Computed values

interface between CuGa₂ and InP(001); r2SCAN with HSE06 band edges (remark: this method failed its lab check); Schottky barrier to the conduction band: 0.40 eV; Schottky barrier to the valence band: 0.94 eV